When KAc(SeO3)2 (space group R-3, rhombohedral) is calculated with r²SCAN shifted to the HSE06 gap, the refractive index at 589 nm (E ⊥ c) is 1.83 and the refractive index along the c axis at 589 nm is 1.68.
When Na2LiGaBr4 (space group Imma, orthorhombic) is calculated with r²SCAN+rVV10 shifted to the HSE06 gap, the refractive index along the a axis at 589 nm is 1.97, the n_b(589 nm) is 1.99 and the refractive index along the c axis at 589 nm is 1.98.
When Tl3Mg2USe6 (space group C2/m, monoclinic) is calculated with r²SCAN+rVV10 shifted to the HSE06 gap, the n_b(589 nm) is 3.32, the refractive index along the a axis at 589 nm is 3.35 and the refractive index at 589 nm normal to the ab plane is 3.73.
When K3TlBr4 (space group I4/mmm, tetragonal) is calculated with r²SCAN+rVV10 shifted to the HSE06 gap, the refractive index at 589 nm (E ⊥ c) is 1.85 and the refractive index along the c axis at 589 nm is 1.81.